Computed values

formula; symmetry; case; method; electron work function [eV]
Gd3Pd4; R-3; (3-2-12) surface; r2SCAN meta-GGA; 3.4